Calculated properties

Measurements on undoped ZnSnO3 (R3c) find a band gap of 3.4 eV. When Cd substituting for Sn (Cd_Sn) in LiNbO3-type zinc tin trioxide in R3c (1-in-8 replacement) is calculated with PBE0, the calculated widest band gap in the vicinity of the Fermi level is 1.871 eV, the calculated E_LUMO − E_HOMO is 1.792 eV, the net spin magnetic moment per cell is 2 Bohr magnetons and the largest single-site spin moment (m_max) is 0.390 Bohr magnetons.

When Ge substituting for Si in Cu2HgSiSe4 in Pmn21 (1 in 4) is calculated with HSE06, the calculated widest band gap in the vicinity of the Fermi level is 0.937 eV and the calculated E_LUMO − E_HOMO is 0.937 eV.

We ran DSH on neutral H at an interstitial site (H_i) in BaSrSe2O6 in R-3 (supercell size: 30 atoms) and found that its calculated widest band gap in the vicinity of the Fermi level is 4.060 eV, its calculated E_LUMO − E_HOMO is 4.060 eV and its net spin magnetic moment per cell is 1 Bohr magnetons.

We ran optB86b-vdW on Te substituting for Se (Te_Se) in a sheet of Th2S2SeH2 (1-in-4 replacement) and found that its calculated widest band gap in the vicinity of the Fermi level is 2.705 eV and its calculated E_LUMO − E_HOMO is 2.705 eV.

When a neutral Se self-interstitial (Se_i) in HgZn5SeTe5 in Cm (supercell size: 36 atoms) is calculated with evGW0@r2SCAN, the calculated widest band gap in the vicinity of the Fermi level is 1.909 eV and the calculated E_LUMO − E_HOMO is 1.909 eV.

We ran r2SCAN+rVV10 on TeS in P2_12_12_1 and found that its calculated widest band gap in the vicinity of the Fermi level is 1.070 eV and its calculated E_LUMO − E_HOMO is 1.070 eV.

When Te substituting for Ge in ZrGeO4 in I41/a (1 in 4) is calculated with M05, the calculated widest band gap in the vicinity of the Fermi level is 4.676 eV and the calculated E_LUMO − E_HOMO is 4.676 eV.

When K2NaAg3C6N6 in P-31m is calculated with DD-RSH-CAM, the calculated widest band gap in the vicinity of the Fermi level is 5.930 eV and the calculated E_LUMO − E_HOMO is 5.930 eV.